Crystal; Case; Theory; Remark; Result
gaseous Hf(OMe)4(NCMe)⁻; doublet, anion of: (acetonitrile)tetramethoxohafnium; ωB97X-D3(BJ); -; vibrational zero-point energy 5.710 eV
gaseous S2Cl2; name: disulfur dichloride; ωB97X-D3(BJ); -; vibrational zero-point energy 0.133 eV
gaseous ZrCpCl⁻; quartet, anion of: chloro(cyclopentadienyl)zirconium; ωB97X-D3(BJ); a ground state's spin is unsure; vibrational zero-point energy 2.270 eV
gaseous GeCl2(CO); name: carbonyldichlorogermanium; ωB97X-D3(BJ); -; "vibrational zero-point energy 0.238 eV; lowest harmonic frequency 50 cm^-1; highest harmonic vibrational frequency 2278 cm^-1"
gaseous AlMe(iBu)⁻; singlet, anion of: isobutyl(methyl)aluminium; ωB97X-D3(BJ); -; vibrational zero-point energy 4.201 eV
gaseous AsMe3; name: trimethylarsine; ωB97X-D3(BJ); -; vibrational zero-point energy 3.038 eV
gaseous Rh(C5Me5)(C2H4)⁺; doublet, cation of: (ethylene)(pentamethylcyclopentadienyl)rhodium; ωB97X-D3(BJ); -; vibrational zero-point energy 7.566 eV
gaseous WOCl4(SMe2)⁻; doublet, anion of: tetrachloro(dimethyl sulfide)oxotungsten; ωB97X-D3(BJ); -; vibrational zero-point energy 2.360 eV
gaseous ZnH(NHtBu)⁻; doublet, anion of: (tert-butylamido)hydridozinc; ωB97X-D3(BJ); the ion is at best metastable; vibrational zero-point energy 3.860 eV
gaseous Cu(PH3)⁺; singlet, cation of: (phosphine)copper; ωB97X-D3(BJ); -; "vibrational zero-point energy 0.751 eV; lowest harmonic frequency 320 cm^-1; highest harmonic vibrational frequency 2556 cm^-1"
gaseous In(MeCp)Me⁺; singlet, cation of: methyl(methylcyclopentadienyl)indium; ωB97X-D3(BJ); -; vibrational zero-point energy 4.048 eV
gaseous SnI3⁺; singlet, cation of: tin triiodide; ωB97X-D3(BJ); -; vibrational zero-point energy 0.058 eV
gaseous ZrCl2(OMe)⁺; singlet, cation of: dichloro(methoxo)zirconium; ωB97X-D3(BJ); -; "vibrational zero-point energy 1.222 eV; lowest harmonic frequency 68 cm^-1; highest harmonic vibrational frequency 3196 cm^-1"
gaseous SiPh(OMe); name: methoxo(phenyl)silicon; ωB97X-D3(BJ); -; vibrational zero-point energy 3.669 eV
gaseous WF2(OH)⁻; triplet, anion of: difluoro(hydroxo)tungsten; ωB97X-D3(BJ); -; "vibrational zero-point energy 0.445 eV; lowest harmonic frequency 123 cm^-1; highest harmonic vibrational frequency 3682 cm^-1"
gaseous SeEtF; name: ethylfluoroselenium; ωB97X-D3(BJ); -; vibrational zero-point energy 1.860 eV